Computed values

CdMn2Cl6 [P-31m] by r2SCAN+DMFT at 600 K with no U on the anions, paramagnetic, at long wavelengths => long-wavelength index of refraction from dynamical mean-field theory 1.825
Fe2Zn [I4/mmm] by r2SCAN+rVV10 => density ρ 8.03 g/cc, E_hull (compound itself excluded from the hull) 59 meV/atom, cohesion energy 3.80 eV per atom, electronic DOS g(E_F) 0.60 per eV per atom
Ga2VO4 [P4122], temperature: 300, grain: 50 by Boltzmann equation in PET-OMat, on a structure that the potential relaxed and DFT didn't (remark: without scattering by spins) => phononic thermal conductivity κ_ph parallel to the crystallographic b axis at 300 K from the BTE with a machine learning potential (MLP) 17.57 W/(m·K), c-axis lattice thermal conductivity at 300 K from the Boltzmann transport equation with a machine-learned potential 18.52 W/(m·K), average lattice thermal conductivity at 300 K for a grain size of 50 nm (BTE, machine-learning potential) 6.51 W/(m·K)
Ga27As25N2 [P1] by DFT-r2SCAN => magnetic moment 0.00 μB/atom
Sn2SiSe6 [C2/c] by r2SCAN+rVV10 => aa component of the lattice thermal conductivity tensor at 300 K (BTE with r2SCAN force constants) 0.63 W/(m·K), κ_L along b at 300 K (r2SCAN, phonon BTE) 0.38 W/(m·K), c-axis lattice thermal conductivity at 300 K from the Boltzmann transport equation with r2SCAN 0.38 W/(m·K), thermal-conductivity-weighted median phonon mean free path at 300 K from r2SCAN BTE calculations 6.2 nm, κ_L (avg., isotopically pure, 300 K, r2SCAN-BTE) 0.47 W/(m·K), 4-phonon to total scattering rate ratio for heat-carrying modes (phonon BTE, r2SCAN, 300 K) 33.7 %
Cu2ZnSiTe3S [Cm] by DFT-HSE06 => magnetic moment 0.00 μB/atom
Ho5CuS4 [C2/m] by Boltzmann equation in the hybrid HSE06 (remark: without scattering by electrons; metallic, and in good metals electrons carry most of the heat; the lattice part leaves out scattering by electrons, so may be too high) => κ_ph anisotropy ratio (max/min, 300 K, HSE06-BTE) 1.24, lattice thermal conductivity along the least conductive direction at 300 K (BTE, HSE06) 10.87 W/(m·K), HSE06 lattice thermal conductivity κ_lat at 300 K, averaged over x, y and z 12.06 W/(m·K)
MnZr2Se4 [C2/m] by DFT-r2SCAN => volume per atom 22.3 A^3/atom
PbVO3 [P4mm] by DFT-HSE06 (remark: without scattering by spins) => phonon thermal conductivity along a at 300 K from the BTE with HSE06 force constants 12.97 W/(m·K), κ_lat along the b axis at 300 K from the phonon Boltzmann equation in HSE06 12.97 W/(m·K), HSE06 κ_ph(300 K) along the crystallographic c axis from the Peierls–Boltzmann equation 6.82 W/(m·K), HSE06-BTE average κ_lat at 300 K with no isotope scattering 10.95 W/(m·K), lattice thermal conductivity along the most conductive direction at 300 K from the Boltzmann transport equation with HSE06 12.97 W/(m·K)
Ba3BiBO3 [P63/mmc] by r2SCAN+rVV10 => elastic shear modulus 28 GPa, Young modulus 71 GPa
YSi3 [I4/mmm] by r2SCAN+rVV10 => magnetic moment 0.00 μB/atom
MgV2O5 [Cmcm] by the spin-polarised Bethe-Salpeter equation (on G0W0's levels from HSE06) => BSE energy of the first d-d exciton 1.37 eV
CaBiTaO5 [Pbca] by r2SCANh => calculated energy band gap 4.28 eV
PbNb5Se8 [C2/m] by G0W0@r2SCAN => Fermi-level band narrowing in r2SCAN-based single-shot GW 0.00 %, r2SCAN+G0W0 occupied QP bandwidth 6.85 eV, Z(E_F) from r2SCAN-based G0W0 0.676
ordered Mg0.5Cd0.5SnP2 [I-4], temperature: 300, mass of: Cd, mass: 24.3 by Boltzmann equation in r2SCAN+rVV10, with Cd's mass set to 24.3 => coherence fraction κ_C/(κ_P + κ_C) at 300 K from r2SCAN BTE calculations with one element's mass modified 0.51 %, 4-phonon to total scattering rate ratio τ_4ph⁻¹/τ_tot⁻¹ for heat-carrying modes with one element's mass rescaled (phonon BTE, r2SCAN, 300 K) 10.2 %, mean free path above which phonons carry half of the heat at 300 K (Boltzmann transport equation, r²SCAN, altered mass for one element) 281.9 nm, κ_ph,a (300 K, r2SCAN BTE, modified mass for one atomic species) 17.56 W/(m·K), b-axis lattice thermal conductivity at 300 K (BTE, r2SCAN) with the atomic mass of one element changed 17.56 W/(m·K), phonon thermal conductivity in the c direction at 300 K from the BTE with r2SCAN force constants and one element assigned a different mass 18.69 W/(m·K)
ordered Mg0.5Hg0.25Zn0.25S [I-42m] by DFT-r2SCAN => phonon thermal conductivity κ_ph in the direction where it is highest, from the Boltzmann equation with r2SCAN at 300 K 4.36 W/(m·K)
DyHCl2 [P63/mmc] by G0W0@r2SCAN (remark: 4f levels left out) => calculated direct–fundamental quasiparticle gap difference (G₀W₀, electron–hole interaction neglected) 0.00 eV
K2Li2Te5 [Cmcm] by r2SCAN+rVV10 => density ρ 4.28 g/cc, E_hull (compound itself excluded from the hull) 49 meV/atom, cohesion energy 2.78 eV per atom
MnCu4Sn [F-43m] by DFT-r2SCAN => formation enthalpy -0.04 eV per atom
CdAlAsSe [R3m] by r2SCAN+rVV10 => aa component of the lattice thermal conductivity tensor at 300 K (BTE with r2SCAN force constants) 12.53 W/(m·K), κ_L along b at 300 K (r2SCAN, phonon BTE) 12.53 W/(m·K), c-axis lattice thermal conductivity at 300 K from the Boltzmann transport equation with r2SCAN 9.02 W/(m·K), thermal-conductivity-weighted median phonon mean free path at 300 K from r2SCAN BTE calculations 52.4 nm, κ_L (avg., isotopically pure, 300 K, r2SCAN-BTE) 11.59 W/(m·K), 4-phonon to total scattering rate ratio for heat-carrying modes (phonon BTE, r2SCAN, 300 K) 17.9 %
Y2MgAg3 [P-3m1] by DFT-r2SCAN => density ρ 6.59 g/cc, E_hull (compound itself excluded from the hull) 14 meV/atom, cohesion energy 3.39 eV per atom, electronic DOS g(E_F) 0.62 per eV per atom
ZnGaPS [R3m] by Boltzmann equation in r2SCAN => coherence fraction κ_C/(κ_P + κ_C) at 300 K from r2SCAN BTE calculations 0.32 %, κ_L,max/κ_L,min at 300 K (r2SCAN, BTE) 1.09, 300 K lattice thermal conductivity (LTC) in the lowest-κ direction from r2SCAN Boltzmann transport calculations 30.34 W/(m·K), r2SCAN BTE mode-averaged phonon linewidth normalized by frequency at 300 K 1.22 %, average lattice thermal conductivity at 300 K (r2SCAN) 31.2 W/(m·K)
AgHg2AlSe4 [I-42m] by DD-r2SCANH with spin-orbit coupling => smallest vertical gap relative to the band gap E_g, both from DD-r2SCANH 0.00 eV
La4Ti5Si4O22(1 1 -2) slab [C2/m] by DFT-r2SCAN => surface energy γ 1.28 J/m2